Simulation summary

YN (space group P63/mmc), started as NiAs type; WC (remark: doubtful: it includes the strain energy of another functional's geometry); E − E_rocksalt 363.9 meV atom⁻¹
trigonal Ga8As7P (space group P3m1, trigonal), -2.4% (0001) biaxial strain; PBEsol; volume 21.5 Å³/atom
monoclinic SrMn2O4 (space group C2/c, monoclinic); PET-OMat-S (machine-learned potential); arithmetic mean of the Voigt and Reuss shear moduli 38.37 GPa; VRH Young's modulus 101.9 GPa; Poisson's ratio (Hill) 0.328; polycrystalline P-wave velocity 5.672 km/s; shear sound speed (polycrystalline) 2.868 km/s; Debye temperature derived from elastic moduli 404.1 K
rutile GeO2, +2% (001) biaxial strain; rigid-ion Morse (force field); strain energy 10.84 meV atom⁻¹; direction-averaged in-plane stress σip (positive for tension) 8.762 GPa
rhombohedral LaY3O6 (space group R3, rhombohedral), +2.4% (0001) biaxial strain; PBE; calculated min. direct gap 4.142 eV
rhombohedral InBP2 (space group R3m, rhombohedral), +2.4% biaxial strain in (0001), no Poisson relaxation; PET-MAD-S 1.6 (machine-learned potential); strain energy 10.98 meV atom⁻¹; direction-averaged in-plane stress σip (positive for tension) 3.895 GPa
hexagonal PrCu3C2 (space group P6/mmm, hexagonal); PET-OMat-S (machine-learned potential); heat of formation 0.63 eV/atom
rhombohedral CdZnGe2O6 (space group R3, rhombohedral), lattice fixed to that of CdZnHf2O6; PBEsol (remark: doubtful); hole effective mass mh* harmonically averaged over directions 2.036 m_e